| crystal | symmetry | system | method | remark | substitution energy E_sub [eV] |
|---|---|---|---|---|---|
| ZrVCu2Ge4 | P4mm | Al atom occupying a Ge lattice site (Al_{Ge}) (next to 4 Cu and 4 V), site fraction 1/16 | LDA | doubtful: it includes the strain energy of another functional's geometry | -0.16 |
| Ti4N5 | I4/m | vanadium atom occupying a Ti lattice site, site fraction 1/16 | MACE-MPA-0 (machine-learned potential) | - | 1.44 |
| Zr3Pt5 | P4/mmm | Hf atom occupying a Zr lattice site (Hf_{Zr}) (14-fold site), site fraction 1/12 | PET-OMat-S (machine-learned potential) | - | -0.14 |
| Mg2Pd3Sn3 | P63/mcm | Pb substituting for Mg, 1 in 8 | HSE06 | - | 1.41 |
| C15 TaCo2 | Fd-3m | Mo substituting for Co, 1 in 16 | r²SCAN | - | 0.51 |
| L12 TiPt3 | Pm-3m | W atom occupying a Ti lattice site (W_{Ti}), site fraction 1/8 | PET-OMat-S (machine-learned potential) | - | 3.10 |
| Ba2AuSn3 | Fmmm | Pd atom occupying an Au lattice site (Pd_{Au}), site fraction 1/4 | r²SCAN+SOC | doubtful: it includes the strain energy of another functional's geometry | -0.02 |
| Ca2Zn3In | Cm | Ga atom occupying an In lattice site (Ga_{In}), site fraction 1/4 | BEEF-vdW | doubtful: it includes the strain energy of another functional's geometry | -0.20 |
| Ca4IrO6 | R-3c | Zr atom occupying a Ca lattice site (Zr_{Ca}) (6-fold site), site fraction 1/16 | PBEsol | - | -2.39 |
| Ta2Nb4CN5 | Pmm2 | Hf substituting for Ta (next to 6 N), 1 in 8 | TM | doubtful: it includes the strain energy of another functional's geometry | -0.41 |
| In2AlN3 | P63mc | Ga atom occupying an Al lattice site (Ga_{Al}), site fraction 1/8 | optB88-vdW | doubtful: it includes the strain energy of another functional's geometry | 1.88 |
| Na2SnBr4 | Cmmm | In substituting for Sn, 1 in 4 | SevenNet-l3i5 (machine-learned potential) | - | 0.11 |
| Ag9Cu3Sn4 | Pm | Pb substituting for Sn (site 4 of 4), 1 in 8 | PBEsol | - | 0.51 |
| Ru2RhAl3 | P4/mmm | Mn substituting for Rh, 1 in 4 | r²SCAN+rVV10 | - | 1.40 |
| K2TlInO4 | P2/m | Sn atom occupying an In lattice site (Sn_{In}), site fraction 1/4 | LDA | doubtful: it includes the strain energy of another functional's geometry | 0.21 |
| MgYPd2 | P4/mmm | Sn substituting for Mg, 1 in 8 | HSE06 | doubtful: it includes the strain energy of another functional's geometry | 0.06 |